DFT results

compound  space group  system  functional  remark  result
aqueous cleavage of the Si-Sb bond of SiH2(OH)-SbH2 (a cluster model of antimony-doped silicon) by OH⁻  -  with 3 extra explicit water molecules and 1 M etchant, via a direct route with no adduct, other than the lowest route identified  PBE0-D3(BJ)/SMD//B3LYP-D4  this method missed its lab check  Gibbs energy barrier at 25 °C (largest rise from the reactants or any minimum reached first) 64.4 kJ/mol
substitutional fluorine at the O site in the 180° polarization domain wall lying on (010) in Pca2_1 Hf0.5Zr0.5O2  -  for a defect in the +1 charge state on the 4-fold oxygen site at (0.25, 0.25, 0.25) of the nonpolar parent cell, one per 53 Å² of wall, cation layers alternating along c, tetragonal distortion inverted, polar layers in registry, Pbca-like wall advancing as O moves through the cation plane  LDA on r²SCAN+rVV10 geometries  not checked against measurements  barrier for the same area of wall without the defect 0.766 eV
OOH(ads) → OH(ads) + O(ads) on the Ir(111) surface  -  -  r²SCAN+rVV10//rev-vdW-DF2  the same calculation in rev-vdW-DF2 missed its lab check; no saddle was found on the path  energy of the proposed path's top above the adsorbed reactant 0.00 eV
clean (110) surface of molybdenum  -  reaction Mo(PhEt)2 → C16H19Mo* + H* (by C-H scission; Mo(PhEt)2 = bis(ethylbenzene)molybdenum) at a full inhibitor layer of butylphosphonic acid (bound by BuPO3H2 → PC4H10O3* + ½ H2; 5.9 per nm²), A = 1.54 nm², P = 10 Pa  transition-state theory on optB88-vdW//r²SCAN+rVV10  not checked against measurements; from a constrained structure, not a true saddle; the inhibitors move aside, over an unknown barrier; with estimated vibrations  log10 of the rate constant of the reaction from the adsorbed state in s⁻¹ (250 °C) -94.0
one Cl2 molecule on free-standing pristine hexagonal bilayer SiO2  -  -  rev-vdW-DF2 on r²SCAN+rVV10 geometries  r2SCAN+rVV10 missed its lab check on the few such cases measured; partly strain, at r2SCAN+rVV10's lattice constant  energy relative to the free gas (at the transition state for passing through) 1.58 eV; barrier to pass through the sheet from its physisorption well 1.80 eV; barrier from its well within the opening to the highest point of its way through 0.63 eV
CsCl-type RuAl  -  substitutional Re on the Ru site  DFT-PBEsol  not checked against measurements  isotropic principal value of the elastic dipole (positive if it expands the crystal) 2.4 eV
a-InGaZnO (In:Ga:Zn = 1:3:6)  -  O atom (bonded to 1 In, 1 Ga and 1 Zn at 1.80 to 2.11 Å), quenched sample no. 1, free of defects  HSE06 on r²SCAN geometries  such values missed their lab check; a learned potential made the glass  quadrupole coupling C_Q of ¹⁷O 5.95 MHz
free-standing wz-ZnO(11-20) (bulk space group P6_3mc, thickness of 10 cation layers)  -  H2O adsorbed on both faces, 3 per 29 Å² on each  one-shot HSE06 on r²SCAN+rVV10 orbitals and geometries  not checked against measurements; some molecules are loosely bound and turn easily; sensitive to the arrangement of H; the k-mesh can miss a band edge  ionisation energy (mean of both faces) 6.51 eV; electron affinity (mean of both faces) 3.56 eV; calculated band gap (counting any surface states) 2.9 eV
Ba2BiSb2  #71  r2SCAN-optimized geometry with lattice parameters a < b < c  DFT-HSE06  without dispersion, so weakly bound layers or chains may lie too far apart  ballistic conductance per area (across the (111) plane) 0.286 ×10¹⁵ S/m²
diamond-cubic Ge  Fd-3m  Ta migration by the interstitial mechanism, path: the lowest for long-range travel, charge +1  DFT-PBEsol  -  migration barrier 1.17 eV
a-InGaZnO4 model prepared by cooling at 270 K/ps  -  H atom (neighbours Ga at 1.53 Å (which has 3 O); nearest O at 2.58 and 2.63 Å) at an O vacancy holding one H (charge +1; as H on metal; the missing O was bonded to 1 In and 3 Zn; nearest metals Zn at 1.9 Å, Zn at 2.3 Å, In at 2.6 Å, Zn at 2.9 Å and Ga at 3.2 Å)  LAK on r²SCAN geometries  such values missed their lab check, which had only other elements; a learned potential made the glass; includes a lasting rearrangement of the glass  quadrupole coupling C_Q of ²H 0.094 MHz; field-gradient asymmetry η 0.02
gaseous Mo(C6H6)2  -  name: bis(benzene)molybdenum  ωB97M-V without VV10//ωB97X-D3(BJ)  -  dipole moment 0.00 D
non-crystalline Si3N4 with 4.3 surface NH2 and 4.3 surface NH per square nanometer  -  HfCl4 adsorbed on a full inhibitor layer of trichloro(propyl)silane (bound by Si(nPr)Cl3 + H* → SiC3H7Cl2* + HCl; 2.6 per nm²), less one molecule per cell,, simulation cell cross-section 1.16 nm²  rev-vdW-DF2//r²SCAN+rVV10  not checked against measurements; one patch of a glass that a learned potential made; the slab has a lower form  molecular adsorption energy (negative if bound) -0.43 eV
Al–Sb oxidation by Br2(aq) in AlSb modeled as the Al(OH)2(H2O)-SbH2 cluster  -  single-step oxidation in 1 M etchant, 3 extra water molecules treated explicitly  PBE0-D3(BJ)/SMD//B3LYP-D4  this method missed its lab check; includes the metal's uptake of water; the metal may hold too few waters  Gibbs energy of the reactant complex relative to the separated reactants (25 °C) -2.4 kJ/mol; Gibbs energy of the transition state relative to the separated reactants (Sb-Br forms, Al-Sb breaks and Br-Br breaks, 25 °C) 29.9 kJ/mol; Gibbs energy of the product complex relative to the separated reactants (25 °C) -332.5 kJ/mol
BaPtCd2  Cmcm  r2SCAN structure, axes a < c < b  r²SCAN + Boltzmann transport with a constant mean free path  this method missed its lab check; the bands' parts of the mean Hall coefficient nearly cancel, so unequal scattering could change even its sign; so anisotropic that a polycrystal's value can lie far from the mean  apparent carrier density from the size of the mean Hall coefficient at 295 K 4.00 ×10²² cm⁻³; Hall mobility at 295 K per nm of mean free path 0.790 cm²/(V s)
a-HfO2 with a surface OH coverage of 6.7 per nm²  -  reaction [C11H19O2]* + HfCp(NMe2)3 → NMe2* + [C11H19O2]Hf(C5H5)(NMe2)2* (HfCp(NMe2)3 = (cyclopentadienyl)tris(dimethylamido)hafnium) at a full inhibitor layer of 2,2,6,6-tetramethyl-3,5-heptanedione (enol) (bound by Hthd + OH* → C11H19O2* + H2O; 1.7 per nm²), A = 1.19 nm², P = 10 Pa  transition-state theory on HSE06-D3(BJ)//r²SCAN+rVV10  not checked against measurements; from a constrained structure, not a true saddle; one patch of a glass that a learned potential made; the final products' energy is unknown; with estimated vibrations  log10 of the net rate per site in s⁻¹, ignoring competing reactions (150 °C) -55.0; log10 of the net rate per site in s⁻¹, ignoring competing reactions (250 °C) -45.8; log10 of the net rate per site in s⁻¹, ignoring competing reactions (350 °C) -39.6